First-principles data

At the r2SCAN+rVV10 level, RuIrBeB2 (space group I4mm) shows a volume per atom of 9.7 Å³/atom.
According to a learned potential, on a structure that the potential relaxed and DFT didn't, Mo2Be2Al (space group Fdd2) has a V_MLIP (MLIP-relaxed geometry, not DFT-relaxed) of 12.01 Å³/atom, a formation energy from a machine-learning potential on its own relaxed structure without DFT relaxation of -0.147 eV/atom and a ML-potential decomposition energy (negative if stable, structure relaxed by the potential and not by DFT) of 144 meV/atom.
According to r2SCAN, La2Cu (space group Pnma) has a theoretical electronic band gap of 0.00 eV.
At the r2SCAN+rVV10 level, CaNbVO6 (space group Cm) shows an E_form of -2.98 eV/atom.
According to r2SCAN, LiMg2In2 (space group Cmmm) (non-spin-polarized) has a volume per atom of 21.5 Å³/atom.
According to r2SCAN, monoclinic KClO3 (space group P2_1/m) has a principal component of the electric field gradient at the chlorine nucleus of -27.81 10²¹ V/m², an asymmetry parameter of the electric field gradient at the chlorine site of 0.01, a ³⁵Cl nuclear quadrupole resonance frequency of 27.47 MHz and a magnitude of the quadrupole coupling constant (QCC) of ³⁵Cl of 54.93 MHz.
At the anisotropic Eliashberg theory in PBEsol level, Ir4Te7Se (space group P3m1) shows a T_c (aniso. Eliashberg) of 4.8 K.
At the r2SCAN+rVV10 level, NaLi2NbSe4 (space group C2) shows an E_form of -1.15 eV/atom.
At the PBEsol, harmonic level, CaNi2P2 (space group I4/mmm) shows a lowest Γ-point optical phonon frequency (PBEsol, negative if imaginary) of 141 cm-1, a PBEsol maximum zone-center phonon frequency without the nonanalytic term of 380 cm-1, a lowest cell-doubling zone-boundary phonon frequency from PBEsol (imaginary frequencies given as negative) of 106 cm-1, a most negative phonon frequency (PBEsol, 0 if no imaginary modes) of 0 cm-1, a maximum lattice vibrational frequency at the PBEsol level of 382 cm-1 and a mean vibrational frequency calculated with the PBEsol functional of 234 cm-1.
According to r2SCAN, Ba2HgAs2 (space group Pmmn) has a crystal density of 6.32 g/cc, an energy relative to competing phases of -30 meV/atom and an E_coh per atom of 3.14 eV/atom.
At the r2SCAN level, Lu2Ni2Al (space group Immm) shows an E_form of -0.58 eV/atom.
According to r2SCAN, HF (space group Cmc2_1) has a volume per atom of 8.7 Å³/atom.
At the r2SCAN level, Mg2Ir5ZnB2 (space group P4/mbm) shows a crystal density of 14.15 g/cc, an energy relative to competing phases of -56 meV/atom, an E_coh per atom of 5.79 eV/atom and a total DOS at the Fermi energy of 0.30 per eV per atom.
At the r2SCAN level, Cs2V4O11 (space group Pmm2) shows a crystal density of 3.64 g/cc, an energy relative to competing phases of 4 meV/atom and an E_coh per atom of 5.56 eV/atom.
At the DD-RSH-CAM with spin-orbit coupling level, Ga4P4Se3S13 (space group P1) shows a theoretical electronic band gap of 3.76 eV.
At the an independent-particle absorption spectrum (r2SCAN, shifted to HSE06's gap) level, GaAlSb2 (space group R3m) shows an electronic contribution to the relative permittivity at the independent-particle level of 11.69, a static birefringence Δn (IPA) of 0.025, a static refractive index in the independent-particle approximation of 3.42, a polarization-dependent absorption edge shift of 0.06 eV and a theoretical optical absorption edge minus bandgap of 0.08 eV.
At the r2SCAN level, Ca2ScSi2 (space group P4/mbm) (element: Sc) shows a principal component of the electric field gradient at the scandium nucleus of 5.91 10²¹ V/m², an asymmetry parameter of the electric field gradient at the scandium site of 0.00, a ⁴⁵Sc quadrupolar coupling constant C_Q of 31.43 MHz and a highest nuclear quadrupole resonance frequency of ⁴⁵Sc of 6.73 MHz.
At the r2SCAN level, BaZr(BO3)2 (space group R-3) shows a dω/dP of the highest-frequency Γ-point mode of 7.17 cm⁻¹ per GPa, a Gruneisen parameter of the highest-frequency Gamma-point phonon of 0.48, a pressure coefficient of the highest-frequency Raman mode of 7.17 cm⁻¹ per GPa, a smallest zone-centre mode Grüneisen parameter γ_i (ω > 50 cm⁻¹) of -2.27, a bulk modulus K under hydrostatic loading of 84 GPa and a maximum phonon frequency ω_max at the Gamma point (no NAC) of 1254 cm-1.
According to r2SCAN, RbNaGa2As2 (space group P-6m2) has a crystal density of 4.51 g/cc, an E_coh per atom of 2.68 eV/atom and a total DOS at the Fermi energy of 0.02 per eV per atom.
According to r2SCAN, NaInH4 (space group I41/a) has a theoretical electronic band gap of 3.91 eV.
At the r2SCAN level, Sc2TcAg (space group Fm-3m) shows a crystal density of 6.83 g/cc, an energy relative to competing phases of 71 meV/atom, an E_coh per atom of 4.53 eV/atom and a total DOS at the Fermi energy of 0.46 per eV per atom.
According to r2SCAN, KSb5S8 (space group Pc) has a clamped-ion dielectric permittivity ε(∞) of 8.47.
According to r2SCAN+rVV10, Ge3Ir2Te3 (space group R-3) has an E_form of -0.36 eV/atom.
According to PBE, LiZrCuP2 (space group P3m1) has a volume per atom of 15.9 Å³/atom.